When an YBO3(10-14) slab [#167] is calculated with r²SCAN, the γ_surf is 0.9 J m⁻².
When CaI2 [#164] is calculated with DD-r2SCANH with spin-orbit coupling, the calculated energy gap is 5.4 eV. Experimentally, it has a band gap of 6.0 eV.
We ran r²SCAN on a TlAlSiS4(100) slab [#23] and found that its ionization energy (IE) calculated with a semilocal XC functional is 6.57 eV and its electron affinity χ from a semilocal functional is 2.80 eV.
When Cs4Mo3O10(OH)2 [#2] is calculated with r²SCAN, the crystal density is 4.00 g/cc, the energy above the lowest-energy combination of other phases is 21 meV atom⁻¹ and the cohesive energy (E_coh) is 4.85 eV/atom.